DFT results

With r2SCAN, we obtain for Cl_O in zircon (ZrSiO4) a distance from the Cl atom to its nearest neighbour, Si (charge +1) of 2.05 Å, a displacement of the Cl atom from the lattice site (charge +1) of 0.36 Å, a distance from the Cl atom to its nearest neighbour, Zr (charge -1) of 2.36 Å and a displacement of the Cl atom from the lattice site (charge -1) of 0.24 Å.